Simulation summary

Calculations on HfRuCoAl (space group F-43m) with MACE-MPA-0 (machine-learned potential) yield a polycrystalline shear modulus in the Voigt-Reuss-Hill approximation of 95.10 GPa, a Young's modulus (Voigt–Reuss–Hill average) of 244.4 GPa, a second-order elastic constant C$_{11}$ of 307.3 GPa, a second-order elastic constant C$_{12}$ of 130.9 GPa, a second-order elastic constant C$_{44}$ of 100.0 GPa and a Hill-averaged Poisson ratio of 0.285.

Calculations on ordered Ge$_{1.5}$Si$_{1.5}$N$_4$ (space group Cc) with PBEsol yield a polycrystalline shear modulus in the Voigt-Reuss-Hill approximation of 107.5 GPa, a Young's modulus (Voigt–Reuss–Hill average) of 273.2 GPa, a Hill-averaged Poisson ratio of 0.271, a Vickers hardness (empirical model) of 16.23 GPa, a longitudinal sound velocity v$_l$ (polycrystalline) of 8.940 km s⁻¹ and a transverse acoustic velocity v$_T$ in polycrystalline form of 5.010 km s⁻¹.

Calculations on YScIr (space group Pnma) with PET-OMAD-S (machine-learned potential) (remark: doubtful: it relaxed to a cell whose proportions differ from the given one's by over 8%) yield a polycrystalline shear modulus in the Voigt-Reuss-Hill approximation of 20.19 GPa, a Young's modulus (Voigt–Reuss–Hill average) of 56.66 GPa, a Hill-averaged Poisson ratio of 0.403, a longitudinal sound velocity v$_l$ (polycrystalline) of 3.815 km s⁻¹, a transverse acoustic velocity v$_T$ in polycrystalline form of 1.537 km s⁻¹ and an elastic Debye temperature θ$_D$ of 187.5 K.

With PET-OMat-S (machine-learned potential), we obtain for Mn2Fe4CoNi2Pd3 (space group Pmm2) a polycrystalline shear modulus in the Voigt-Reuss-Hill approximation of 55.79 GPa, a Young's modulus (Voigt–Reuss–Hill average) of 149.2 GPa, a Γ-point frequency of the computational cell's topmost phonon branch of 251.9 cm⁻¹, an excess enthalpy over a mechanical mixture of Pmm2 Mn$_2$Fe$_4$CoNi$_5$ and Pmm2 Mn$_2$Fe$_4$CoPd$_5$ of 8.047 meV per atom, a Hill-averaged Poisson ratio of 0.337 and a longitudinal sound velocity v$_l$ (polycrystalline) of 5.068 km s⁻¹.

With PET-OMat-S (machine-learned potential), we obtain for Li$_2$MgSiSe$_4$ (space group I$\bar{4}$2m) a polycrystalline shear modulus in the Voigt-Reuss-Hill approximation of 16.44 GPa, a Young's modulus (Voigt–Reuss–Hill average) of 42.71 GPa, a second-order elastic constant C$_{11}$ of 54.31 GPa, a second-order elastic constant C$_{12}$ of 33.08 GPa, a second-order elastic constant C$_{13}$ of 25.33 GPa and a second-order elastic constant C$_{33}$ of 45.84 GPa.

Calculations on Co$_3$Ba$_2$O$_5$ (space group Immm) with PET-OMat-S (machine-learned potential) yield a polycrystalline shear modulus in the Voigt-Reuss-Hill approximation of 44.35 GPa, a Young's modulus (Voigt–Reuss–Hill average) of 112.8 GPa, a Γ-point frequency of the computational cell's topmost phonon branch of 541.9 cm⁻¹, a Hill-averaged Poisson ratio of 0.272, a longitudinal sound velocity v$_l$ (polycrystalline) of 4.833 km s⁻¹ and a transverse acoustic velocity v$_T$ in polycrystalline form of 2.706 km s⁻¹.

With PET-OMAD-S (machine-learned potential), we obtain for ZnHf$_3$P (space group Cmcm) a polycrystalline shear modulus in the Voigt-Reuss-Hill approximation of 52.67 GPa, a Young's modulus (Voigt–Reuss–Hill average) of 137.9 GPa, a Γ-point frequency of the computational cell's topmost phonon branch of 443.4 cm⁻¹, a Hill-averaged Poisson ratio of 0.310, a longitudinal sound velocity v$_l$ (polycrystalline) of 4.123 km s⁻¹ and a transverse acoustic velocity v$_T$ in polycrystalline form of 2.165 km s⁻¹.

With rigid-ion Morse (force field), we obtain for Ti$_5$SiO$_{12}$ (space group P1) a polycrystalline shear modulus in the Voigt-Reuss-Hill approximation of 16.76 GPa, a Young's modulus (Voigt–Reuss–Hill average) of 42.53 GPa, a Γ-point frequency of the computational cell's topmost phonon branch of 982.9 cm⁻¹, a Hill-averaged Poisson ratio of 0.269, a longitudinal sound velocity v$_l$ (polycrystalline) of 4.446 km s⁻¹ and a transverse acoustic velocity v$_T$ in polycrystalline form of 2.499 km s⁻¹.

With MACE-MPA-0 (machine-learned potential), we obtain for GaAg$_3$Sr (space group I4mm) (remark: doubtful: it relaxed to a cell whose proportions differ from the given one's by over 8%) a polycrystalline shear modulus in the Voigt-Reuss-Hill approximation of 10.61 GPa, a Young's modulus (Voigt–Reuss–Hill average) of 29.53 GPa, a second-order elastic constant C$_{11}$ of 63.56 GPa, a second-order elastic constant C$_{12}$ of 25.96 GPa, a second-order elastic constant C$_{13}$ of 44.60 GPa and a second-order elastic constant C$_{33}$ of 53.87 GPa.

With r2SCAN, we obtain for In$_4$Ag$_2$AsPTe$_4$ (space group C222) a polycrystalline shear modulus in the Voigt-Reuss-Hill approximation of 17.72 GPa, a Young's modulus (Voigt–Reuss–Hill average) of 47.31 GPa, an excess enthalpy over a mechanical mixture of I$\bar{4}$m2 AgIn$_2$AsTe$_2$ and I$\bar{4}$m2 AgIn$_2$PTe$_2$ of -0.045 meV per atom, a Hill-averaged Poisson ratio of 0.335, a longitudinal sound velocity v$_l$ (polycrystalline) of 3.551 km s⁻¹ and a transverse acoustic velocity v$_T$ in polycrystalline form of 1.769 km s⁻¹.

With MACE-MPA-0+D3(BJ) (machine-learned potential), we obtain for AlCoVTi (space group F$\bar{4}$3m) a polycrystalline shear modulus in the Voigt-Reuss-Hill approximation of 80.93 GPa, a Young's modulus (Voigt–Reuss–Hill average) of 212.2 GPa, a second-order elastic constant C$_{11}$ of 280.7 GPa, a second-order elastic constant C$_{12}$ of 140.7 GPa, a second-order elastic constant C$_{44}$ of 89.15 GPa and a Hill-averaged Poisson ratio of 0.311.

Calculations on InAl$_2$YN$_4$ (space group P2/m) with PET-OMat-S+D3(BJ) (machine-learned potential) yield a polycrystalline shear modulus in the Voigt-Reuss-Hill approximation of 125.7 GPa, a Young's modulus (Voigt–Reuss–Hill average) of 311.8 GPa, a Γ-point frequency of the computational cell's topmost phonon branch of 653.8 cm⁻¹, a Hill-averaged Poisson ratio of 0.240, a longitudinal sound velocity v$_l$ (polycrystalline) of 7.814 km s⁻¹ and a transverse acoustic velocity v$_T$ in polycrystalline form of 4.569 km s⁻¹.

With PBEsol, we obtain for Al$_3$In$_3$As$_2$Sb$_4$ (space group Cm) a polycrystalline shear modulus in the Voigt-Reuss-Hill approximation of 25.11 GPa, a Young's modulus (Voigt–Reuss–Hill average) of 64.65 GPa, a Hill-averaged Poisson ratio of 0.287 and a Vickers hardness (empirical model) of 3.791 GPa.

With PET-OMat-S (machine-learned potential), we obtain for CuSbSe (space group P2$_1$3) a polycrystalline shear modulus in the Voigt-Reuss-Hill approximation of 22.53 GPa, a Young's modulus (Voigt–Reuss–Hill average) of 60.66 GPa, a second-order elastic constant C$_{11}$ of 93.44 GPa, a second-order elastic constant C$_{12}$ of 51.82 GPa, a second-order elastic constant C$_{44}$ of 23.76 GPa and a Hill-averaged Poisson ratio of 0.346.

Calculations on ordered Hf$_{0.5}$Ti$_{0.5}$N (space group I4$_1$/amd) with PET-OMat-S (machine-learned potential) yield a polycrystalline shear modulus in the Voigt-Reuss-Hill approximation of 134.1 GPa, a Young's modulus (Voigt–Reuss–Hill average) of 342.7 GPa, a second-order elastic constant C$_{11}$ of 491.4 GPa, a second-order elastic constant C$_{12}$ of 158.6 GPa, a second-order elastic constant C$_{13}$ of 129.1 GPa and a second-order elastic constant C$_{33}$ of 497.0 GPa.

Calculations on Pt2Co2SiGe (space group P4mm) with SevenNet-l3i5 (machine-learned potential) yield a polycrystalline shear modulus in the Voigt-Reuss-Hill approximation of 28.91 GPa, a Young's modulus (Voigt–Reuss–Hill average) of 82.83 GPa, a second-order elastic constant C$_{11}$ of 245.2 GPa, a second-order elastic constant C$_{12}$ of 178.0 GPa, a second-order elastic constant C$_{13}$ of 173.8 GPa and a second-order elastic constant C$_{33}$ of 305.0 GPa.

Calculations on HgPbBaO$_2$Br$_2$ (space group Cm) with MACE-MPA-0+D3(BJ) (machine-learned potential) yield a polycrystalline shear modulus in the Voigt-Reuss-Hill approximation of 14.47 GPa, a Young's modulus (Voigt–Reuss–Hill average) of 38.12 GPa, a Hill-averaged Poisson ratio of 0.317, a longitudinal sound velocity v$_l$ (polycrystalline) of 2.792 km s⁻¹, a transverse acoustic velocity v$_T$ in polycrystalline form of 1.445 km s⁻¹ and an elastic Debye temperature θ$_D$ of 164.2 K.

Calculations on Ge$_2$Si$_2$C (space group Imm2) with SevenNet-l3i5 (machine-learned potential) (remark: doubtful: it relaxed to a cell whose proportions differ from the given one's by over 8%) yield a polycrystalline shear modulus in the Voigt-Reuss-Hill approximation of 38.18 GPa, a Young's modulus (Voigt–Reuss–Hill average) of 101.7 GPa, a Hill-averaged Poisson ratio of 0.332, a Vickers hardness (empirical model) of 5.766 GPa, a longitudinal sound velocity v$_l$ (polycrystalline) of 6.098 km s⁻¹ and a transverse acoustic velocity v$_T$ in polycrystalline form of 3.060 km s⁻¹.

With SevenNet-l3i5+D3(BJ) (machine-learned potential), we obtain for Sn$_3$SiGe$_2$N$_8$ (space group Cm) a polycrystalline shear modulus in the Voigt-Reuss-Hill approximation of 102.9 GPa, a Young's modulus (Voigt–Reuss–Hill average) of 264.1 GPa, a Γ-point frequency of the computational cell's topmost phonon branch of 797.0 cm⁻¹, an excess enthalpy over a mechanical mixture of Imm2 Sn$_3$Ge$_3$N$_8$ and Imm2 Sn$_3$Si$_3$N$_8$ of -10.17 meV per atom, a Hill-averaged Poisson ratio of 0.283 and a Vickers hardness (empirical model) of 15.54 GPa.

Calculations on Hf$_4$Te$_3$SeH$_4$I$_4$ (space group R3m) with rVV10 yield a polycrystalline shear modulus in the Voigt-Reuss-Hill approximation of 21.21 GPa, a Young's modulus (Voigt–Reuss–Hill average) of 53.66 GPa, a second-order elastic constant C$_{11}$ of 115.4 GPa, a second-order elastic constant C$_{12}$ of 34.89 GPa, a second-order elastic constant C$_{13}$ of 11.00 GPa and a second-order elastic constant C$_{33}$ of 44.48 GPa.

Calculations on Sr$_2$PoS (space group P4/mmm) with r2SCAN yield a polycrystalline shear modulus in the Voigt-Reuss-Hill approximation of 25.16 GPa, a Young's modulus (Voigt–Reuss–Hill average) of 61.93 GPa, a Γ-point frequency of the computational cell's topmost phonon branch of 162.8 cm⁻¹, an excess enthalpy over a mechanical mixture of Fm$\bar{3}$m SrPo and Fm$\bar{3}$m SrS of 150.8 meV per atom, a Hill-averaged Poisson ratio of 0.230 and a longitudinal sound velocity v$_l$ (polycrystalline) of 3.777 km s⁻¹.

With MACE-MPA-0 (machine-learned potential), we obtain for Ta3Nb2Pt (space group Cmmm) a polycrystalline shear modulus in the Voigt-Reuss-Hill approximation of 69.91 GPa, a Young's modulus (Voigt–Reuss–Hill average) of 190.1 GPa, a Γ-point frequency of the computational cell's topmost phonon branch of 212.7 cm⁻¹, a Hill-averaged Poisson ratio of 0.360, a longitudinal sound velocity v$_l$ (polycrystalline) of 4.703 km s⁻¹ and a transverse acoustic velocity v$_T$ in polycrystalline form of 2.202 km s⁻¹.

Calculations on SrInAlS4 (space group P4/nbm) with r2SCAN yield a polycrystalline shear modulus in the Voigt-Reuss-Hill approximation of 20.38 GPa, a Young's modulus (Voigt–Reuss–Hill average) of 51.58 GPa, a second-order elastic constant C$_{11}$ of 59.62 GPa, a second-order elastic constant C$_{12}$ of 19.58 GPa, a second-order elastic constant C$_{13}$ of 17.43 GPa and a second-order elastic constant C$_{33}$ of 113.3 GPa.

With PET-OMat-S (machine-learned potential), we obtain for V2TaNb2C5 (space group C2/m) a polycrystalline shear modulus in the Voigt-Reuss-Hill approximation of 173.6 GPa, a Young's modulus (Voigt–Reuss–Hill average) of 429.2 GPa, a Hill-averaged Poisson ratio of 0.236, a longitudinal sound velocity v$_l$ (polycrystalline) of 7.770 km s⁻¹, a transverse acoustic velocity v$_T$ in polycrystalline form of 4.566 km s⁻¹ and an elastic Debye temperature θ$_D$ of 687.1 K.

With SevenNet-l3i5 (machine-learned potential), we obtain for Zn$_5$Cd$_2$MgO$_8$ (space group Pm) a polycrystalline shear modulus in the Voigt-Reuss-Hill approximation of 32.05 GPa, a Young's modulus (Voigt–Reuss–Hill average) of 88.21 GPa, a Γ-point frequency of the computational cell's topmost phonon branch of 548.6 cm⁻¹, an excess enthalpy over a mechanical mixture of Pm Mg$_3$Zn$_5$O$_8$ and Pm Cd$_3$Zn$_5$O$_8$ of -6.262 meV per atom, a Hill-averaged Poisson ratio of 0.376 and a longitudinal sound velocity v$_l$ (polycrystalline) of 5.447 km s⁻¹.

With r²SCAN+rVV10, we obtain for PtTi$_2$Se$_6$ (space group P$\bar{3}$1m) a polycrystalline shear modulus in the Voigt-Reuss-Hill approximation of 17.29 GPa, a Young's modulus (Voigt–Reuss–Hill average) of 44.44 GPa, a second-order elastic constant C$_{11}$ of 102.0 GPa, a second-order elastic constant C$_{12}$ of 34.07 GPa, a second-order elastic constant C$_{13}$ of 14.75 GPa and a second-order elastic constant C$_{33}$ of 33.23 GPa.

Calculations on ZnCoZrSc (space group F$\bar{4}$3m) with MACE-MPA-0 (machine-learned potential) yield a polycrystalline shear modulus in the Voigt-Reuss-Hill approximation of 34.72 GPa, a Young's modulus (Voigt–Reuss–Hill average) of 93.93 GPa, a second-order elastic constant C$_{11}$ of 151.8 GPa, a second-order elastic constant C$_{12}$ of 83.70 GPa, a second-order elastic constant C$_{44}$ of 35.18 GPa and a Hill-averaged Poisson ratio of 0.353.

Calculations on Ru$_6$TiHfC (space group F$\bar{4}$3m) with MACE-MPA-0 (machine-learned potential) yield a polycrystalline shear modulus in the Voigt-Reuss-Hill approximation of 83.22 GPa, a Young's modulus (Voigt–Reuss–Hill average) of 224.6 GPa, a Γ-point frequency of the computational cell's topmost phonon branch of 564.5 cm⁻¹, an excess enthalpy over a mechanical mixture of Fm$\bar{3}$m Hf$_2$Ru$_6$C and Fm$\bar{3}$m Ti$_2$Ru$_6$C of 11.63 meV per atom, a Hill-averaged Poisson ratio of 0.349 and a longitudinal sound velocity v$_l$ (polycrystalline) of 5.675 km s⁻¹.

Calculations on YSi (space group P2$_1$/m) with PET-MAD-S 1.6 (machine-learned potential) yield a polycrystalline shear modulus in the Voigt-Reuss-Hill approximation of 61.34 GPa, a Young's modulus (Voigt–Reuss–Hill average) of 144.2 GPa, a Hill-averaged Poisson ratio of 0.176, a longitudinal sound velocity v$_l$ (polycrystalline) of 5.907 km s⁻¹, a transverse acoustic velocity v$_T$ in polycrystalline form of 3.706 km s⁻¹ and an elastic Debye temperature θ$_D$ of 435.2 K.

With PET-MAD-S 1.6 (machine-learned potential), we obtain for Mo3PtSe4Te4 (space group R3m) a polycrystalline shear modulus in the Voigt-Reuss-Hill approximation of 30.91 GPa, a Young's modulus (Voigt–Reuss–Hill average) of 79.64 GPa, a second-order elastic constant C$_{11}$ of 110.9 GPa, a second-order elastic constant C$_{12}$ of 41.56 GPa, a second-order elastic constant C$_{13}$ of 38.43 GPa and a second-order elastic constant C$_{33}$ of 105.9 GPa.

Calculations on Cs$_4$TeHI (space group I4mm) with PBEsol yield a polycrystalline shear modulus in the Voigt-Reuss-Hill approximation of 5.13 GPa, a Young's modulus (Voigt–Reuss–Hill average) of 13.30 GPa, a second-order elastic constant C$_{11}$ of 18.41 GPa, a second-order elastic constant C$_{12}$ of 3.82 GPa and a second-order elastic constant C$_{13}$ of 8.87 GPa.

With PET-MAD-S 1.6 (machine-learned potential), we obtain for Cs2K2Mg4SbAs3 (space group I4mm) a polycrystalline shear modulus in the Voigt-Reuss-Hill approximation of 15.13 GPa, a Young's modulus (Voigt–Reuss–Hill average) of 36.45 GPa, a Γ-point frequency of the computational cell's topmost phonon branch of 316.6 cm⁻¹, an excess enthalpy over a mechanical mixture of P4mm CsKMg$_2$Sb$_2$ and P4mm CsKMg$_2$As$_2$ of 11.72 meV per atom, a Hill-averaged Poisson ratio of 0.205 and a longitudinal sound velocity v$_l$ (polycrystalline) of 3.389 km s⁻¹.